First-principles data

| Formula | Theory | Grain-boundary segregation free energy ΔG_seg [eV] | Segregation energy at the most favourable site [eV] | Solute misfit volume [Å3] |
|---|---|---|---|---|
| Ca in Al at 900 K | r²SCAN | -1.01 | -1.44 | 17.4 |
| Na in Cu at 600 K | r²SCAN | -0.753 | -0.889 | 7.10 |
| Ba in Cu at 600 K | r²SCAN | -2.27 | -2.83 | 25.4 |
| Al in Cu at 600 K | r²SCAN | -0.137 | -0.232 | 2.64 |